First-principles data

CuNb$_{3}$Pd (No. 107) was studied in r2SCAN meta-GGA, where its bare intraband plasma frequency ħω_p equals 4.39 eV, its lowest bare plasma energy over all polarisations equals 3.40 eV, its lowest plasmon energy equals 11.58 eV, its solar absorptance α$_{s}$ (opaque) equals 38 %, its luminous transmittance T$_{lum}$ for a 10 nm thin film equals 14 % and its width of the photon-energy range with hyperbolic dispersion equals 0.00 eV.
Within r2SCAN meta-GGA, N$_{3}$ScZr$_{2}$ (No. 164) is found to have a bare intraband plasma frequency ħω_p of 6.60 eV, a lowest bare plasma energy over all polarisations of 5.38 eV, a lowest plasmon energy of 2.63 eV, an above-plasmon transparency window width of 0.09 eV, a plasmonic quality factor −ε$_{1}$/ε$_{2}$ at 633 nm of 4.3 and a solar absorptance α$_{s}$ (opaque) of 24 %.
Within r2SCAN meta-GGA, Ag$_{5}$Sr$_{6}$ (No. 71) is found to have a bare intraband plasma frequency ħω_p of 3.47 eV, a lowest bare plasma energy over all polarisations of 2.98 eV, a lowest plasmon energy of 7.28 eV, a plasmonic quality factor −ε$_{1}$/ε$_{2}$ at 633 nm of 0.64, a solar absorptance α$_{s}$ (opaque) of 37 % and a luminous transmittance T$_{lum}$ for a 10 nm thin film of 53 %.
In$_{4}$Rh$_{5}$Y (No. 123) was studied in r2SCAN meta-GGA, where its bare intraband plasma frequency ħω_p equals 3.87 eV, its lowest bare plasma energy over all polarisations equals 3.18 eV, its lowest plasmon energy equals 12.34 eV, its solar absorptance α$_{s}$ (opaque) equals 46 %, its luminous transmittance T$_{lum}$ for a 10 nm thin film equals 30 % and its width of the photon-energy range with hyperbolic dispersion equals 0.00 eV.
Cu$_{4}$Ge$_{3}$InY$_{2}$ (No. 115) was studied in r2SCAN meta-GGA, where its bare intraband plasma frequency ħω_p equals 4.63 eV, its lowest bare plasma energy over all polarisations equals 3.69 eV, its lowest plasmon energy equals 14.76 eV, its solar absorptance α$_{s}$ (opaque) equals 43 %, its luminous transmittance T$_{lum}$ for a 10 nm thin film equals 23 % and its width of the photon-energy range with hyperbolic dispersion equals 0.00 eV.
Within r2SCAN meta-GGA, Ag$_{2}$HfZn$_{3}$ (No. 191) is found to have a bare intraband plasma frequency ħω_p of 4.64 eV, a lowest bare plasma energy over all polarisations of 3.95 eV, a lowest plasmon energy of 10.34 eV, a plasmonic quality factor −ε$_{1}$/ε$_{2}$ at 633 nm of 0.39, a solar absorptance α$_{s}$ (opaque) of 38 % and a luminous transmittance T$_{lum}$ for a 10 nm thin film of 29 %.
Fe$_{4}$Mn$_{3}$ (No. 139) was studied in r2SCAN meta-GGA, where its bare intraband plasma frequency ħω_p equals 3.25 eV, its lowest bare plasma energy over all polarisations equals 1.46 eV, its lowest plasmon energy equals 15.39 eV, its plasmonic quality factor −ε$_{1}$/ε$_{2}$ at 633 nm equals 0.05, its solar absorptance α$_{s}$ (opaque) equals 38 % and its luminous transmittance T$_{lum}$ for a 10 nm thin film equals 17 %.
Within r2SCAN meta-GGA, Ga$_{7}$La$_{2}$Mg (No. 115) is found to have a bare intraband plasma frequency ħω_p of 4.17 eV, a lowest bare plasma energy over all polarisations of 4.11 eV, a lowest plasmon energy of 13.34 eV, a solar absorptance α$_{s}$ (opaque) of 37 %, a luminous transmittance T$_{lum}$ for a 10 nm thin film of 16 % and a width of the photon-energy range with hyperbolic dispersion of 0.00 eV.
Within r2SCAN meta-GGA, Ag$_{3}$Al$_{2}$Sr (No. 63) is found to have a bare intraband plasma frequency ħω_p of 3.97 eV, a lowest bare plasma energy over all polarisations of 3.69 eV, a lowest plasmon energy of 8.75 eV, a plasmonic quality factor −ε$_{1}$/ε$_{2}$ at 633 nm of 0.36, a solar absorptance α$_{s}$ (opaque) of 38 % and a luminous transmittance T$_{lum}$ for a 10 nm thin film of 28 %.
V6GaP (Pm-3) was studied in r2SCAN meta-GGA, where its bare intraband plasma frequency ħω_p equals 3.55 eV, its lowest plasmon energy equals 20.19 eV, its solar absorptance α$_{s}$ (opaque) equals 38 %, its luminous transmittance T$_{lum}$ for a 10 nm thin film equals 15 % and its average interband contribution to Im(ε) in the 800–2500 nm range equals 49.
Within r2SCAN meta-GGA, Nb$_{2}$Si$_{6}$Ti (No. 21) is found to have a bare intraband plasma frequency ħω_p of 3.82 eV, a lowest bare plasma energy over all polarisations of 3.46 eV, a lowest plasmon energy of 20.30 eV, a solar absorptance α$_{s}$ (opaque) of 50 %, a luminous transmittance T$_{lum}$ for a 10 nm thin film of 18 % and a width of the photon-energy range with hyperbolic dispersion of 0.00 eV.
Au$_{4}$BiIn (No. 216) was studied in r2SCAN meta-GGA, where its bare intraband plasma frequency ħω_p equals 4.75 eV, its lowest plasmon energy equals 11.73 eV, its solar absorptance α$_{s}$ (opaque) equals 37 %, its luminous transmittance T$_{lum}$ for a 10 nm thin film equals 22 % and its average interband contribution to Im(ε) in the 800–2500 nm range equals 46.
Within r2SCAN meta-GGA, In$_{2}$La$_{5}$Ni (No. 55) is found to have a bare intraband plasma frequency ħω_p of 1.92 eV, a lowest bare plasma energy over all polarisations of 1.78 eV, a lowest plasmon energy of 11.70 eV, a plasmonic quality factor −ε$_{1}$/ε$_{2}$ at 633 nm of 0.12, a solar absorptance α$_{s}$ (opaque) of 41 % and a luminous transmittance T$_{lum}$ for a 10 nm thin film of 26 %.
Within r2SCAN meta-GGA, BaIr$_{2}$Zn$_{5}$ (No. 71) is found to have a bare intraband plasma frequency ħω_p of 4.20 eV, a lowest bare plasma energy over all polarisations of 3.34 eV, a lowest plasmon energy of 11.12 eV, a plasmonic quality factor −ε$_{1}$/ε$_{2}$ at 633 nm of 0.20, a solar absorptance α$_{s}$ (opaque) of 40 % and a luminous transmittance T$_{lum}$ for a 10 nm thin film of 27 %.
AlGe$_{7}$Hf$_{4}$ (No. 119) was studied in r2SCAN meta-GGA, where its bare intraband plasma frequency ħω_p equals 2.81 eV, its lowest bare plasma energy over all polarisations equals 1.86 eV, its lowest plasmon energy equals 18.28 eV, its solar absorptance α$_{s}$ (opaque) equals 42 %, its luminous transmittance T$_{lum}$ for a 10 nm thin film equals 15 % and its width of the photon-energy range with hyperbolic dispersion equals 0.00 eV.
Within r2SCAN meta-GGA, NbPd4Au3 (I4/mmm) is found to have a bare intraband plasma frequency ħω_p of 3.55 eV, a lowest bare plasma energy over all polarisations of 2.44 eV, a lowest plasmon energy of 23.71 eV, a plasmonic quality factor −ε$_{1}$/ε$_{2}$ at 633 nm of 0.06, a solar absorptance α$_{s}$ (opaque) of 37 % and a luminous transmittance T$_{lum}$ for a 10 nm thin film of 12 %.